We ran r2SCAN meta-GGA on TaTiSi in Fmmm and found that its E_f is -0.69 eV/atom.

We ran r2SCAN meta-GGA on TiZr3N in P21/m and found that its E_f is -0.73 eV/atom.